Calculated properties

1. La2TiIr3Si4 (space group P-4m2), neutral H interstitial, 30-atom cell, from the pure elements: HSE (remark: doubtful: it includes the strain energy of another functional's geometry) energy of formation -0.03 eV
2. InGaAl₃N₅ (space group Cm), oxygen incorporated on the nitrogen sublattice (next to 2 Al, 1 Ga and 1 In), 1 of 15 replaced: HSE calculated max. energy gap near E_F 2.407 eV, calculated E_gap (HOMO-LUMO) 0.000 eV
3. Pd₈Zn₂Sb(110) surface (space group C2/m), film thickness 7.7 Å: r²SCAN work function 4.47 eV
4. Ga6Al3As5TeSb3 (space group P3), far pair: PET-OMAD-S (machine-learned potential) pair binding energy (negative = bound) 0.133 eV
5. Zr₄CoPd (space group P4/mcc), neutral cobalt on the palladium site, calculated in a cell of 24 atoms: HSE N(E) within ~0.4 eV of E_F 0.867 states/eV per atom
6. HfTaVSi6 (space group P2), As substituting for Si (next to 1 Hf, 5 Si, 1 Ta and 3 V), 1 in 24: HSE N(E) within ~0.4 eV of E_F 0.227 states/eV per atom
7. half-Heusler MgNiSb (space group F4̄3m), cadmium incorporated on the magnesium sublattice, 1 of 8 replaced: PET-OMAD-S (machine-learned potential) ΔE_sub 0.82 eV
8. Ti₃FeIr₂(110) surface (space group P4/mmm), film thickness 10.3 Å: HSE12 work function 4.65 eV
9. Cs₂ScCoBr₆ (space group P3̄m1): r²SCAN net magnetization 0.20 μB/atom
10. double perovskite MgLa₂HfO₆, sulfur incorporated on the oxygen sublattice (site 1 of 3), 1 of 24 replaced: HSE (remark: doubtful: two programs disagree under PBEsol) ΔE_sub 3.88 eV
11. Pd₆CuGa₅(001) surface (space group P2/m), film thickness 12.3 Å: HSE N(E) within ~0.2 eV of E_F 0.346 states/eV per atom
12. USeO₅ (space group P2₁/m), two-dimensional structure, 1 monolayer: HISS EA 3.48 eV